Simulation summary

gaseous BHMe, name: hydrido(methyl)boron by ωB97M-V//ωB97X-D3(BJ) (remark: not checked against measurements) → vertical ionization potential 7.88 eV, adiabatic electron affinity 0.05 eV, vertical detachment energy (VDE) of the anion 0.32 eV
clean molybdenum (110) surface, reaction Mo(NtBu)2(NMe2)2 → Mo(NtBu)(NMe2)2* + NtBu* (Mo(NtBu)2(NMe2)2 = bis(tert-butylimido)bis(dimethylamido)molybdenum) at a full inhibitor layer of acetylacetone (enol) (bound by Hacac → C5H7O2* + ½ H2; 3.3 per nm²), less one molecule per cell,, cell footprint 1.54 nm² by optB88-vdW//r2SCAN+rVV10 (remark: not checked against measurements; from a constrained structure, not a true saddle; its electronic state is in doubt) → transition-state energy relative to the separated reactants 3.75 eV, activation energy E_a referenced to the adsorbed state 4.89 eV, increase in TS energy caused by the inhibitor, relative to the uninhibited surface, each at its best site 7.97 eV
gas-phase reaction MoCl4 + SiH4 → MoHCl3 + SiH3Cl by transition-state theory on r2SCAN-D4//PBE0-D3(BJ) (remark: not checked against measurements; oxidative addition wasn't searched) → base-10 logarithm of the per-molecule reaction rate in s⁻¹ at 200 °C and p(co-reactant) = 100 Pa -7.1, base-10 logarithm of the per-molecule reaction rate in s⁻¹ at 300 °C and p(co-reactant) = 100 Pa -5.3, base-10 logarithm of the per-molecule reaction rate in s⁻¹ at 400 °C and p(co-reactant) = 100 Pa -3.9
reaction Ru(tmm)(CO)3* → Ru(CO)3* + tmm* on Ru(0001) precovered with 5.0 O per nm², 1.59 nm² cell, tmm: trimethylenemethane by RPBE//rev-vdW-DF2 (remark: DFT didn't follow the whole path) → forward barrier E_a,fwd, referenced to the adsorbed reactant 0.78 eV, transition-state energy relative to the gas-phase reactant 0.72 eV
diamond cubic Si (Fd-3m), Se on Si's site, charge +2 by HSE06 hybrid DFT (remark: from a small supercell, whose images affect the defect strongly) → Se self-force constant (same in all directions) 8.5 eV/Å²
5-atom W cluster on clean beta-phase Si3N4(0001), most stable structure located, not reacted with the substrate by DFT (PBEsol) (remark: the same calculation in r2SCAN+rVV10 missed its lab check; an atom lies within the surface; the surface is metastable, as it has a lower form; the flat form isn't level) → energy gain per atom on clustering of isolated adatoms (positive if clustering is favorable) -0.03 eV, ΔE for detaching one adatom to infinite separation on the surface -0.36 eV, per-atom energy with the bulk metal as zero 1.76 eV, energy released per atom on forming the adsorbed cluster from free gas-phase atoms (positive if exothermic) 7.39 eV
cubic indium phosphide (F-43m), vacancy-assisted diffusion of substitutional gallium on indium sites, path: the lowest for long-range travel, charge -3 by DFT (PBEsol) → migration energy 2.03 eV
OSG (SiCOH) with one methyl group per three Si atoms (modeled as Si30C10O55H30), one HCl molecule, most stable location in one simulation box, center-to-nearest-atom distance in undisturbed glass: 2.58 Å, shortest contact: H···O 1.78 Å by r2SCAN+rVV10 (remark: not checked against measurements; the glass is a bond-switching model) → E(host + dissolved gas) − E(host) − E(free gas) -0.46 eV, zero-point energy correction to the solution energy 0.05 eV